{"formula": "β-Ga2O3", "sg": "C2/m", "case": "calcium-chlorine pair (Ca_Ga–Cl_O), charge +2, spin 1, on the Ga site with 4 O at a mean 1.84 Å and the O site with 3 Ga at a mean 1.91 Å, about C1 symmetry, nucleus: O with 2 Ga at 1.89 to 2.00 Å and 1 Ca at 2.18 Å, with the most spin", "xc": "PBEsol on HSE06 geometries", "isotropic ¹⁷O HFCC [MHz]": -12.6, "¹⁷O anisotropic HFCC A_aniso (A∥ = A_iso + 2A_aniso) [MHz]": -42.0, "oxygen-17 quadrupole coupling constant (QCC) [MHz]": -7.15, "atomic spin population (Voronoi partitioning) [electrons]": 0.564}
{"formula": "wet-etch step in which H3PO4 in water breaks the Si-N bond of the SiCN cluster model Si(NH2)3-N(CH3)SiH3", "case": "3 additional explicit H₂O, etchant at 1 mol L⁻¹, associative reaction path", "xc": "ωB97M-V/C-PCM//B3LYP-D4", "remark": "this method missed its lab check; probably overstates the barrier, as another protonated group would leave first; ωB97M-V's Si-N barriers are far below those from measured etch rates", "overall free-energy barrier ΔG‡ (25 °C, largest climb from the reactants or any earlier minimum, even an off-pathway one) [kJ mol⁻¹]": 62.4}